Task: estimate the r²SCAN+rVV10 result for the reaction GeH3CH3(g) → GeH2CH3* + H* (dissociative adsorption) at neighbouring atoms of two dimers in one row (bare Ge and bare Ge) on clean Ge(001) 2×1 (2.56 nm² simulation cell).
Answer: Ge-Ge bond length of the newly formed bond in the product 2.42 Å and d_H-Ge (new bond, final state) 1.55 Å

Q: What does rev-vdW-DF2 give for the dissociation RuF5* → RuF4* + F* on the mixed Ru/Si-terminated RuSi(110) surface (CsCl structure) precovered with 7.2 CH3 per nm² (periodic surface cell of 0.97 square nanometres) (remark: this method missed its lab check on clean surfaces' barriers; the surface itself rearranges; the layer rearranges into a higher form than its reference, and a lower one may exist; the saddle has no imaginary mode on a rigid slab; the saddle is mainly another motion than the bond's breaking)?
A: The ETS − EIS, with the adsorbed reactant as initial state is 0.62 eV.

Task: estimate the r²SCAN+rVV10 result for the band of the bend of OH bonded to Si (mixed with the Si-O stretch of OH bonded to Si; motion of the slab's own bonds; the lower in wavenumber of 2 such; 2 modes per cell) at the reacting site before the step O-HfCl3* + glycol → O-HfCl2(OCH2CH2OH)* + HCl (earlier: HfCl4 binds at O-H and loses Cl as HCl) on α-cristobalite SiO2(101) slab bearing 4.9 single silanols (≡Si-OH) per square nanometer of surface (slab model with a cell area of 1.6 nm²) (remark: such values missed their lab check in r2SCAN+rVV10; less sure, as it couples to atoms that were held).
Answer: harmonic band position averaged over modes with intensities as weights 860 cm-1

Task: estimate the RPBE//rev-vdW-DF2 result for Ru(acac)2(CO)2 adsorbed on Ru(0001) precovered with 23.9 B per nm² (1.59 nm² cell, acac: acetylacetonate) (remark: the same calculation in rev-vdW-DF2 missed its lab check on clean surfaces; the surface itself rearranges; the search may have missed a lower arrangement of the layer).
Answer: ΔE_ads (negative for stable adsorption) 0.12 eV and coverage-induced change in adsorption energy from the clean surface (positive if weaker) -0.40 eV

Task: estimate the DFT-r2SCAN result for hexagonal ZnO (P63mc) with V substituting for 6.25% of the Zn atoms (2.6×10²¹ cm⁻³) (neutral dopants on a regular lattice, r2SCAN cell of the dopant-free crystal, SOC off) (remark: not checked against measurements).
Answer: Fermi level position above the conduction band edge of the undoped host in the rigid-band approximation (RBA) at the same electron count 1.769 eV and density of states at EF with the host bands unperturbed and EF shifted to give the same electron concentration 3.3e+21 per eV per cm³

Q: What does transition-state theory on rev-vdW-DF2 with r²SCAN+rVV10's prefactor give for a single Ir adatom on monolayer WS2 under 3% of biaxial tension (remark: the same calculation in r2SCAN+rVV10 missed its lab check on barriers)?
A: The single-path hopping rate in the most favourable direction at 25 °C is 2.7e-08 s⁻¹, the single-path hopping rate in the most favourable direction at 100 °C is 0.00036 s⁻¹, the single-path hopping rate in the most favourable direction at 250 °C is 19 s⁻¹ and the single-path hopping rate in the most favourable direction at 400 °C is 7500 s⁻¹.

Task: estimate the RPBE//rev-vdW-DF2 result for the Rh(acac)(CO)2* → Rh(acac)(CO)* + CO* step on rhodium (211) bearing 11.2 B per nm² (1.78 nm² cell, acac: acetylacetonate) (remark: the surface itself rearranges).
Answer: ETS − EIS, with the adsorbed reactant as initial state 0.16 eV and ETS − E(gas-phase reactant) -1.02 eV

Task: estimate the HSE06 on r²SCAN geometries result for a recoil event initiated on the molybdenum sublattice of molybdenum disulphide (MoS2) (2H, bonded to 6 S, 150-atom periodic cell, 0 K, lattice optimised with r2SCAN+rVV10, four-index PKA direction [1 -0.71 -0.29 -0.73], 24° from the closest bond, path 1.0 Å from the S atom lying 2.2 Å ahead, ER = 20.6 eV (single run)) (remark: not checked against measurements).
Answer: maximum potential energy along the trajectory relative to the perfect crystal 17.54 eV

Task: estimate the rev-vdW-DF2 result for the band of the antisymmetric Hf-N stretch of NH2 bonded to Hf (mixed with the torsion of NH2 bonded to Al; wag of NH2 bonded to Al; one mode per cell) at the reacting site after the step N-H* + N-Hf(NH2)3* → (N)2Hf(NH2)2* + NH3 (earlier: HfCl4 binds at N-H and loses Cl as HCl, then NH3 replaces the grafted group's Cl with NH2, releasing HCl (three times)) on AlN(10-10), with one NH2 on each top Al and one H on each top N (0.9 nm² cell) (remark: the product may have lower forms).
Answer: band position (harmonic approximation) 575 cm-1

Q: What does r²SCAN+rVV10 give for the reaction GaCl3(g) → GaCl2* + Cl* (dissociative adsorption; GaCl2 goes to the As atom and Cl to the In atom) at two bonded surface atoms (bare In and bare As) on clean InAs (110) (1.57 nm² simulation cell) (remark: this method missed its lab check on barriers)?
A: The activation energy from the adsorbed state is 0.87 eV, the ETS relative to separated reactants is -1.44 eV and the reverse barrier is 0.33 eV.

Task: estimate the r²SCAN+rVV10 result for the band of the O-H stretch of hydrogen-bonded OH bonded to two Hf (the higher in wavenumber of 2 such; one mode per cell) at the reacting site after the step O-H* + Si(nPr)Cl3 → O-Si(nPr)Cl2* + HCl on hydroxylated monoclinic HfO2(-111), with 2.3 terminal OH and 2.3 bridging OH per nm² (1.3 nm² cell) (remark: not checked against measurements; the product may have lower forms).
Answer: out-of-plane IR intensity per cell 43 km/mol

Task: estimate the rev-vdW-DF2 result for dissociation of adsorbed Al(C2H5)(CH3O) into adsorbed Al(C2H5) and CH3O on the Al-terminated (110) surface of D0₂₃ ZrAl3 (remark: this method missed its lab check).
Answer: ETS − EIS, with the adsorbed reactant as initial state 0.59 eV

Task: estimate the BEEF-vdW on rev-vdW-DF2 geometries result for an ordered monolayer of the phosphonic acid C12H24F3O3P (R-PO(OH)2 → RPO3H* + ½ H2, R = 12,12,12-trifluorododecyl) on bare (110)-oriented tantalum surface (3.72 molecules/nm², 2 per cell) (remark: not checked against measurements).
Answer: reaction energy per molecule relative to the uncoated surface and gas-phase molecules (negative = favorable) -3.52 eV and work function of the surface without the monolayer 5.00 eV

Q: What does DFT-r2SCAN give for Li/Al co-doped rocksalt ZnO with 25% Li and 25% Al on the cation sites (fully relaxed, single Zn24Li12Al12O48 SQS) (remark: not checked against measurements)?
A: The cell length a is 4.155 Å.

Q: What does r²SCAN+rVV10 give for the reaction Si-CH3 + H2S → Si-SH + CH4 of one molecule with one Si-CH3 bond in porous OSG (SiCOH) network of composition Si27C18O45H54 with three Si atoms for every two methyl groups (at one 1.84 Å bond picked as typical, with the attacked Si bonded to O at 1.62, O at 1.62, O at 1.64 and C at 1.84 Å, and the leaving C to H at 1.09, H at 1.09, H at 1.09 and Si at 1.84 Å at angles of 111°, 111° and 111° to the bond) (remark: this method missed its lab check on reaction energies; the glass is a bond-switching model)?
A: The E_products − E_reactants (free molecule and empty glass as reactants, byproduct removed to the gas phase) is -0.61 eV.

Q: What does DFT-HSE06 give for a carbon interstitial next to substitutional arsenic in cubic diamond (carbon) (charge 0, spin 1/2, about Cs symmetry, nucleus: C with 4 C at 1.50 to 1.56 Å, 2.17 Å from the atom with the most spin, mean of 2 alike) (remark: its atoms moved far from the named sites)?
A: The ¹³C hyperfine tensor eigenvalue with the smallest absolute value is 39.1 MHz, the middle principal component of the carbon-13 HFC tensor (ordered by magnitude) is 39.8 MHz, the ¹³C hyperfine tensor eigenvalue with the largest absolute value is 51.2 MHz and the core-polarization correction to the ¹³C Fermi-contact hyperfine coupling is -2.57 MHz.

Q: What does r²SCAN with half a core hole give for the mean spectrum of 8 random O atoms in InGaZnO4 in a low-density amorphous state at 5.53 g/cm³ (undefected host, quenched structure no. 6, broadening width 1 eV, energies corrected to reproduce the experimental peak in ZnO) (remark: such values missed their lab check; a learned potential made the glass)?
A: The O K-edge XANES onset energy at σ = 0.25 Mb is 532.14 eV, the centroid energy of the O K-edge absorption spectrum between 528 and 548 eV is 538.99 eV and the photon energy at the only peak of the oxygen K-edge X-ray absorption spectrum is 537.3 eV.

Q: What does LAK give for Al-for-Ta substitution in the TiN(001)/a-Ta2O5/TiN(001) stack (excess O: 5.2 nm⁻²) (amorphous Ta2O5 region, 10.0 Å away from the last atomic plane of the electrode at interface 1, bonded to 7×O, 8.6×10¹³ cm⁻²) (remark: one site in one model)?
A: The defect charge state q at the Fermi level of the electrode is -2 e, the number of electrons the electrode gains from the defect, from Bader analysis is -0.60 and the Q_Bader(Al) is 2.61 e.

Q: What does DFT-r2SCAN give for an O atom (bonded to 4 In; 3.28 Å from the defect) at an O vacancy (charge 0; the missing O was bonded to 1 In and 3 Zn; nearest metals In at 1.8 Å, Zn at 1.9 Å, Zn at 2.1 Å, Zn at 2.7 Å and Zn at 3.7 Å) in amorphous indium gallium zinc oxide with an atomic ratio of In:Ga:Zn = 5:1:6 (remark: such values missed their lab check; a learned potential made the glass)?
A: The ¹⁷O quadrupole coupling constant (C_Q) is 2.84 MHz and the asymmetry ηQ of the quadrupole coupling tensor is 0.52.

Task: estimate the r²SCAN molecular dynamics result for a recoil event initiated on the boron sublattice of boron nitride (BN) (hexagonal BN structure, bonded to 3 N, 192-atom cell at 0 K, at r2SCAN+rVV10's lattice, kicked about 3° off [10-10], 59° from pointing at a bonded neighbour, on a line that passes 0.1 Å from the N atom 2.9 Å ahead).
Answer: peak displacement of the struck atom (35.7 eV recoil) 2.02 Å, peak displacement of the struck atom (42.8 eV recoil) 2.09 Å, peak displacement of the struck atom (51.4 eV recoil) 2.15 Å, peak displacement of the struck atom (61.6 eV recoil) 2.21 Å, peak displacement of the struck atom (67.5 eV recoil) 2.23 Å and peak displacement of the struck atom (74 eV recoil) 2.26 Å

Q: What does DFT-HSE06 give for an O vacancy near the interface of amorphous ZrO2 on amorphous SiO2 (4.0 Å into the amorphous ZrO2 from interface 2, at a site bonded to 3 Zr) (remark: one site in one model; this method missed its lab check; includes rebonding)?
A: The ε_vert(+1→0) − E_VBM(a-ZrO2) is 4.39 eV, the lattice relaxation energy following the vertical +1 → 0 transition is 0.87 eV, the ε_vert(0→+1) − E_VBM(a-ZrO2) is 2.60 eV, the lattice relaxation energy following the vertical 0 → +1 transition is 0.92 eV and the mass-weighted displacement ΔQ between charge states +1 and 0 is 3.9 amu^½ Å.

Task: estimate the DFT-PBEsol result for polar orthorhombic (Pca21) Hf0.5Zr0.5O2 with La on 3.12% of the cation sites and P on 3.12% of the cation sites (stress-free, one quasi-random Hf15Zr15LaPO64 cell, uniform polarization reversal with the polar and spacer layers swapping roles) (remark: not checked against measurements).
Answer: barrier height for polarization switching 52.6 meV per formula unit, ΔE between final and initial polarization states, E_final − E_initial, with dopants kept on their original sites 26.7 meV per formula unit and spontaneous polarization Ps (half the switched charge along c) 48.1 μC cm⁻²

Q: What does DFT-HSE06 give for a C vacancy near the nitrided SiO2/4H-SiC interfaces on both polar faces (6.4 Å into the 4H-SiC from interface 1, the Si face, (0001), of 4H-SiC against nitrided SiO2, at a site bonded to 4 Si) (remark: one site in one model)?
A: The net spin magnetic moment in charge state +1 is 1 μ_B, the smallest Si-Si interatomic distance across the vacant site (charge state +1) is 2.92 Å and the maximum Hirshfeld spin moment on a single atom (Si), charge state +1 is 0.15 μ_B.

Q: What does PBEsol on HSE06 geometries give for chromium substituting for zinc in zinc(II) oxide (ZnO) (charge +1, spin 3/2, about Cs symmetry, nucleus: Zn with 4 O at 1.95 to 2.03 Å, 3.29 Å from the atom with the most spin, mean of 2 alike) (remark: the isotropic part lacks core polarization)?
A: The ⁶⁷Zn Fermi contact parameter a is 5.45 MHz and the axial component (A∥ − A_iso)/2 of the ⁶⁷Zn hyperfine tensor is 0.18 MHz.

Task: estimate the rev-vdW-DF2 result for Cu(100) with one Cu atom 5.4 Å below the surface replaced by Rh (remark: this method missed its lab check on pure metals).
Answer: substitutional energy of Rh at the Cu site (μ_Rh and μ_Cu from the pure solids) -0.01 eV

Task: estimate the rev-vdW-DF2 result for an ordered monolayer of the alcohol C8H18O (R-OH → RO* + H*, R = octyl, H* on a surface anion) on bare tetragonal SrTiO3(001), SrO-ended (3.3 molecules/nm², 1 per cell) (remark: this kind of calculation missed its lab check; such tilts were far too large).
Answer: θ_tilt of the chains (vs surface normal) 55 °

Task: estimate the harmonic transition-state theory on rev-vdW-DF2 result for CH3C(C)NCCHN* → CH3C(C)NC* + HCN* on the Al/Co-terminated CoAl(110) surface with 14.3 preadsorbed Al atoms/nm² (periodic surface cell of 0.91 square nanometres) (remark: this method missed its lab check on clean surfaces' barriers; the barrier may be too high, as the path starts above the reactants' lowest state; the surface itself rearranges; the barrier may be too low, as DFT didn't follow the whole path).
Answer: lg(k_rev/s⁻¹) at 300 °C, site-normalised, unit coverages 3.6

Q: What does DFT-r2SCAN give for an O atom (bonded to 3 Ga; 3.53 Å from the defect) at an O vacancy (charge +2; the missing O was bonded to 3 Ga; nearest metals Ga at 1.9 Å, Ga at 2.2 Å, Ga at 2.3 Å, Ga at 3.0 Å and Ga at 3.5 Å) in amorphous gallium zinc oxide with an atomic Ga:Zn ratio of 5:1 (remark: not checked against measurements; a learned potential made the glass; without the cell's charged background, about 0.2 eV higher per unit of positive charge; with the core hole its sign may differ)?
A: The O 1s BE shift (initial state only) vs. mean O BE of the defect-free film is -0.16 eV and the O 1s binding energy shift in the initial-state approximation, relative to the same atom without the defect is 0.08 eV.

Task: estimate the ωB97M-V/C-PCM//B3LYP-D4 result for the aqueous oxidation of the Si-As bond of SiF3-AsH2 (a cluster model of arsenic-doped silicon) by H2O2 (1 M etchant, +3 explicit H2O, multi-step oxidation) (remark: this method missed its lab check).
Answer: Gibbs free energy barrier at 25 °C (largest rise from the reactants or any preceding minimum) 75.8 kJ mol⁻¹ and log10 k (Eyring, per bond, k in s⁻¹, 25 °C, 1 M etchant) -0.5

Task: estimate the RPBE ΔSCF on r²SCAN+rVV10 geometries result for an O atom (in OH; bonded to H, and to 3 W of the surface) of the adsorbed product of the step H2O → OH* + H* (H2O dissociates at a bond to H) on bare (110)-oriented tungsten surface (coverage 0.88 × 10¹⁴ cm⁻²) (remark: not checked against measurements; the product may have lower forms).
Answer: shift in O 1s core ionisation energy (binding energy plus adsorbate-free surface work function) relative to oxygen attached to 2 H in H2O gas -2.56 eV

Task: estimate the DFT-r2SCAN result for an In atom (bonded to 5 O; to 6 O without the defect; 3.92 Å from the defect) at interstitial H (charge -1; as H on metal; nearest metals Ga at 1.6 Å, In at 2.1 Å, In at 2.6 Å, In at 3.2 Å and In at 3.5 Å) in amorphous indium gallium oxide with an atomic In:Ga ratio of 2:1 (remark: not checked against measurements; a learned potential made the glass; usually not the lowest form at this charge; without the cell's charged background, about 0.2 eV higher per unit of positive charge; with the core hole its sign may differ).
Answer: In 1s BE shift (initial state only) vs. mean In BE of the defect-free film 0.33 eV and In 1s binding energy shift in the initial-state approximation, relative to the same atom without the defect -0.05 eV

Task: estimate the DD-RSH-CAM result for bromine substituting for oxygen in rhombohedral LN in R3c, #161 (remark: an unsure finite-size correction; a lower state may be missing; this method missed its lab check).
Answer: trap level Et − Ev (7+/5+) 1.96 eV and trap depth Ec − Et (7+/5+) 4.23 eV